Computed values

compound & space group & case & theory & result \\
\hline
cooperite (platinum monosulfide) & - & -1.5% biaxial strain in the (001) plane & WC & lowest Γ-point phonon frequency excluding acoustic modes (imaginary reported as negative) 105.2 cm⁻¹ \\
HfZr2Cu & P4/mmm & - & DFT-PBEsol & lowest Γ-point phonon frequency excluding acoustic modes (imaginary reported as negative) 94.59 cm⁻¹ \\
ScAsTe & P4/nmm & - & PET-OMAD-S (machine-learned potential) & lowest Γ-point phonon frequency excluding acoustic modes (imaginary reported as negative) 73.47 cm⁻¹ \\
ZnHgS$_2$ & R3m & - & DFT-PBEsol & lowest Γ-point phonon frequency excluding acoustic modes (imaginary reported as negative) 37.76 cm⁻¹ \\
Si (elemental silicon) & C2/m & - & GFN1-xTB (tight binding) & lowest Γ-point phonon frequency excluding acoustic modes (imaginary reported as negative) 88.60 cm⁻¹ \\
Pb2AuO2I & R-3m & - & DFT-PBEsol & lowest Γ-point phonon frequency excluding acoustic modes (imaginary reported as negative) 27.53 cm⁻¹; direction-averaged optical dielectric constant 7.607; n$_{avg}$ (long-wavelength limit, mean over directions) 2.758 \\
Sr2Ca2SbBiO & I4mm & - & SevenNet-0+D3(BJ) (machine-learned potential) & lowest Γ-point phonon frequency excluding acoustic modes (imaginary reported as negative) 51.81 cm⁻¹ \\
In2Al3PAs4 & Imm2 & - & MACE-MPA-0+D3(BJ) (machine-learned potential) & lowest Γ-point phonon frequency excluding acoustic modes (imaginary reported as negative) 50.72 cm⁻¹ \\
NaSnCl$_3$ (sodium trichlorostannate) & Cm & - & DFT-PBEsol & lowest Γ-point phonon frequency excluding acoustic modes (imaginary reported as negative) 46.10 cm⁻¹; direction-averaged optical dielectric constant 3.541; n$_{avg}$ (long-wavelength limit, mean over directions) 1.882 \\
CO2 & P42/mnm & at 4 GPa & rev-vdW-DF2 & lowest Γ-point phonon frequency excluding acoustic modes (imaginary reported as negative) 143.1 cm⁻¹ \\
ZrNiGeAs & P4/nmm & - & PET-OMat-S (machine-learned potential) & lowest Γ-point phonon frequency excluding acoustic modes (imaginary reported as negative) 101.0 cm⁻¹ \\
ScTiPbN & P-3m1 & - & DFT-PBEsol & lowest Γ-point phonon frequency excluding acoustic modes (imaginary reported as negative) 43.27 cm⁻¹ \\
TiPo & P63/mmc & - & DFT-r2SCAN & lowest Γ-point phonon frequency excluding acoustic modes (imaginary reported as negative) 91.69 cm⁻¹ \\
Cu$_3$Co & Cmmm & - & DFT-r2SCAN & lowest Γ-point phonon frequency excluding acoustic modes (imaginary reported as negative) 115.0 cm⁻¹ \\
GaSrF$_5$ & Immm & - & PET-MAD-S 1.6 (machine-learned potential) & lowest Γ-point phonon frequency excluding acoustic modes (imaginary reported as negative) 25.78 cm⁻¹ \\
TiZrAl$_4$O$_{10}$ & Amm2 & - & rigid-ion Morse (force field) & lowest Γ-point phonon frequency excluding acoustic modes (imaginary reported as negative) 100.0 cm⁻¹ \\
AlAgSe$_2$O$_8$ & C2/m & - & SevenNet-0+D3(BJ) (machine-learned potential) & lowest Γ-point phonon frequency excluding acoustic modes (imaginary reported as negative) 50.63 cm⁻¹ \\
YLiO$_2$ & P4/nmm & - & rev-vdW-DF2 & lowest Γ-point phonon frequency excluding acoustic modes (imaginary reported as negative) 20.70 cm⁻¹; absorption edge at α = 10 μm⁻¹ 4.959 eV; reflectivity R(λ = 589 nm) 12.10 %; refractive index n (λ = 589 nm) 2.067; optical extinction coefficient at a wavelength of 589 nm 0.015; refractive index n (λ = 193 nm) 2.397 \\
PdCo$_4$Ni & P3m1 & - & PET-OMat-S (machine-learned potential) & lowest Γ-point phonon frequency excluding acoustic modes (imaginary reported as negative) 64.28 cm⁻¹ \\
Ti$_3$YN$_4$ & P6$_3$/mmc & - & PET-OMAD-S (machine-learned potential) & lowest Γ-point phonon frequency excluding acoustic modes (imaginary reported as negative) 84.08 cm⁻¹ \\
CsKPdSi2 & P-6m2 & - & SevenNet-0 (machine-learned potential) & lowest Γ-point phonon frequency excluding acoustic modes (imaginary reported as negative) -34.24 cm⁻¹ \\
C$_{16}$H$_{30}$Si$_2$ & P$\bar{1}$ & at 1.5 GPa & HSE06+D3(BJ) & lowest Γ-point phonon frequency excluding acoustic modes (imaginary reported as negative) 63.35 cm⁻¹ \\
BeHg$_5$S$_3$Se$_3$ & P3m1 & - & PET-OMat-S (machine-learned potential) & lowest Γ-point phonon frequency excluding acoustic modes (imaginary reported as negative) 14.80 cm⁻¹ \\
CuCoTa$_2$ & I4/mmm & - & PET-OMat-S (machine-learned potential) & lowest Γ-point phonon frequency excluding acoustic modes (imaginary reported as negative) 95.52 cm⁻¹ \\
Pt2Cu7 & Immm & - & MACE-MPA-0 (machine-learned potential) & lowest Γ-point phonon frequency excluding acoustic modes (imaginary reported as negative) 43.74 cm⁻¹ \\
TiCuAg$_2$Se$_4$ & I$\bar{4}$ & - & SevenNet-l3i5 (machine-learned potential) & lowest Γ-point phonon frequency excluding acoustic modes (imaginary reported as negative) 27.68 cm⁻¹ \\
TiFeGe & P63/mmc & - & MACE-MPA-0 (machine-learned potential) & lowest Γ-point phonon frequency excluding acoustic modes (imaginary reported as negative) -91.35 cm⁻¹ \\
Ni$_3$Rh & Pmmn & - & MACE-MPA-0 (machine-learned potential) & lowest Γ-point phonon frequency excluding acoustic modes (imaginary reported as negative) 113.6 cm⁻¹ \\
K2CAs2 & C2/m & - & MACE-MPA-0 (machine-learned potential) & lowest Γ-point phonon frequency excluding acoustic modes (imaginary reported as negative) 22.13 cm⁻¹ \\
HgAg$_2$SiS$_2$Se$_2$ & C2 & - & PET-MAD-S 1.6 (machine-learned potential) & lowest Γ-point phonon frequency excluding acoustic modes (imaginary reported as negative) 21.86 cm⁻¹ \\
Sc2NbMo3 & R-3m & - & PET-MAD-S 1.6 (machine-learned potential) & lowest Γ-point phonon frequency excluding acoustic modes (imaginary reported as negative) 155.9 cm⁻¹ \\
Ru$_4$WTa$_5$ & P4/mmm & - & HSEsol & lowest Γ-point phonon frequency excluding acoustic modes (imaginary reported as negative) 52.82 cm⁻¹ \\